Calculations on a loss peak (mostly the C-O stretch of CO bonded to W; the lower in wavenumber of 2 such) in the infrared difference spectrum (after less before, reacting groups only, field normal to the surface, 20 cm-1 line width) of the step W(CO)5* → W(CO)4* + CO* (earlier: W(CO)6 dissociates at its bond to CO) on Ru(0001) with no preadsorbed species (computational cell 1.0 nm² in area) with r2SCAN+rVV10 (remark: not checked against measurements; the product may have lower forms) yield a loss of infrared intensity per cell, expressed as that of a single line of equal height of 3.0 km/mol.

With r2SCAN+rVV10, we obtain for a loss peak (mostly the O-H stretch of OH bonded to Ge) in the infrared difference spectrum (after less before, reacting groups only, field normal to the surface, 20 cm-1 line width) of the step O-H* + HfCl4 → O-HfCl3* + HCl on 2×1-reconstructed (100) face of germanium with each row consisting of identically oriented OH–Ge–Ge–H dimers (computational cell 1.3 nm² in area) (remark: not checked against measurements; the product may have lower forms) a loss of infrared intensity per cell, expressed as that of a single line of equal height of 51 km/mol.